First-principles data

## the gas-phase ion-pair formation e⁻ + Mg(OH)2 → Mg(OH)⁺ + OH⁻ + e⁻
r2SCAN-D4//ωB97X-D3(BJ) results
remark: not checked against measurements
0 K thermochemical threshold energy: 10.33 eV

## the gas-phase ion-pair formation e⁻ + Ga(acac)2 → Ga(acac)⁺ + acac⁻ + e⁻, acac: acetylacetonato
r2SCAN-D4//ωB97X-D3(BJ) results
remark: not checked against measurements
0 K thermochemical threshold energy: 7.26 eV

## reaction BClBr₂(g) + e⁻ → BBr₂(g) + Cl⁻(g)
PBE0-D3(BJ)//ωB97X-D3(BJ) results
remark: not checked against measurements
0 K thermochemical threshold energy: 1.45 eV

## gas-phase dissociative ionization e⁻ + TeH(iPr) → TeH + iPr⁺ + 2 e⁻
ωB97M-V//ωB97X-D3(BJ) results
remark: not checked against measurements
0 K thermochemical threshold energy: 9.25 eV

## gas-phase dissociative ionization e⁻ + RhCp(CO)(NCMe) → RhCp(NCMe) + CO⁺ + 2 e⁻, NCMe: acetonitrile
PBE0-D3(BJ)//ωB97X-D3(BJ) results
remark: not checked against measurements
0 K thermochemical threshold energy: 16.24 eV

## CoCl + H⁺ + 2e⁻ channel in the electron ionization of gas-phase CoHCl
r2SCAN-D4//ωB97X-D3(BJ) results
remark: not checked against measurements
0 K thermochemical threshold energy: 16.23 eV

## gas-phase DEA reaction CF₂CFCF₂ + e⁻ → CF₂CFCF⁻ + F, parent molecule: pentafluoroallyl radical
ωB97M-V//ωB97X-D3(BJ) results
remark: not checked against measurements
0 K thermochemical threshold energy: 2.84 eV

## gas-phase dissociative electron attachment e⁻ + ZnMe(iPr) → Zn(iPr) + CH3⁻
ωB97M-V//ωB97X-D3(BJ) results
remark: not checked against measurements
0 K thermochemical threshold energy: 2.98 eV

## gas-phase DEA reaction e⁻ + H₂O₂ → OH⁻ + OH, parent molecule: hydrogen peroxide
CCSD(T)//ωB97X-D3(BJ) results
remark: not checked against measurements
0 K thermochemical threshold energy: 0.26 eV

## gas-phase dissociative ionization e⁻ + AlMe2(acac) → AlMe2 + acac⁺ (rearranged) + 2 e⁻, acac: acetylacetonato
PBE0-D3(BJ)//ωB97X-D3(BJ) results
remark: not checked against measurements
0 K thermochemical threshold energy: 14.11 eV

## electron-induced dipolar dissociation of gaseous SbOCl₃ into Cl⁻ and rearranged SbOCl₂⁺
r2SCAN-D4//ωB97X-D3(BJ) results
remark: not checked against measurements
0 K thermochemical threshold energy: 8.46 eV

## gas-phase electron-impact dissociative ionization e + CHClBrI → CHClI⁺ + Br + 2e
r2SCAN-D4//ωB97X-D3(BJ) results
0 K thermochemical threshold energy: 10.39 eV

## gas-phase electron-impact dissociative ionization e + SiOCl → SiCl⁺ + O + 2e
PBE0-D3(BJ)//ωB97X-D3(BJ) results
remark: not checked against measurements
0 K thermochemical threshold energy: 12.93 eV

## gas-phase dissociative ionization e⁻ + Rh(hfac)(CO)2 → Rh(CO)2⁺ + hfac + 2 e⁻, hfac: hexafluoroacetylacetonato
ωB97M-V//ωB97X-D3(BJ) results
remark: not checked against measurements; a ground state's spin is unsure
0 K thermochemical threshold energy: 12.05 eV

## CF₂Cl + Br⁺ + 2e⁻ channel in the electron ionization of gas-phase CF₂ClBr
PBE0-D3(BJ)//ωB97X-D3(BJ) results
0 K thermochemical threshold energy: 14.43 eV

## Co⁺ + CO + 2e⁻ product channel in the electron ionization of gas-phase Co(CO)
ωB97M-V//ωB97X-D3(BJ) results
remark: not checked against measurements; unsure, as CCSD(T) disagrees; spin-contaminated
0 K thermochemical threshold energy: 8.25 eV

## gas-phase dissociative ionization e⁻ + Ta(NtBu)F2 → TaF2⁺ + NtBu + 2 e⁻
PBE0-D3(BJ)//ωB97X-D3(BJ) results
remark: not checked against measurements
0 K thermochemical threshold energy: 13.92 eV

## the gas-phase dissociative electron attachment e⁻ + TiCl(OMe) → Ti(OMe)⁻ + Cl
ωB97M-V//ωB97X-D3(BJ) results
remark: not checked against measurements
0 K thermochemical threshold energy: 4.50 eV

## the gas-phase dissociative ionization e⁻ + SnCl3(NHMe) → SnCl2(NHMe)⁺ + Cl + 2 e⁻
r2SCAN-D4//ωB97X-D3(BJ) results
remark: not checked against measurements
0 K thermochemical threshold energy: 11.41 eV

## gas-phase dissociative electron attachment e⁻ + Nb(NtBu) → Nb + NtBu⁻
r2SCAN-D4//ωB97X-D3(BJ) results
remark: not checked against measurements
0 K thermochemical threshold energy: 4.80 eV

## the gas-phase dissociative ionization e⁻ + NEt → CH3CHN + H⁺ + 2 e⁻, parent molecule: ethylnitrene
ωB97M-V//ωB97X-D3(BJ) results
remark: not checked against measurements
0 K thermochemical threshold energy: 14.72 eV

## gas-phase dissociative ionization e⁻ + nPrSH → CH3CH2CHSH⁺ + H + 2 e⁻, parent molecule: 1-propanethiol
r2SCAN-D4//ωB97X-D3(BJ) results
remark: not checked against measurements
0 K thermochemical threshold energy: 10.55 eV

## gas-phase dissociative electron attachment e⁻ + Zn(nPr) → Zn + nPr⁻
PBE0-D3(BJ)//ωB97X-D3(BJ) results
remark: not checked against measurements
0 K thermochemical threshold energy: 0.69 eV

## the gas-phase dissociative electron attachment e⁻ + SiMe2(OtBu) → SiMe2 + OtBu⁻
ωB97M-V//ωB97X-D3(BJ) results
remark: not checked against measurements
0 K thermochemical threshold energy: 1.89 eV